compound, system, method, remark, C character at the bottom of the conduction band [%], CBM exchange splitting ΔE_ex (minority − majority) [eV]
cubic BN (F-43m) with a 1.56% C fraction on the N sublattice (1.3×10²¹ cm⁻³), "periodic array of neutral dopants, at the undoped r2SCAN lattice, site symmetry 3m, no spin-orbit coupling", r²SCAN, "not checked against measurements; another form is close in energy, and other methods may prefer it", 0.5, 0.009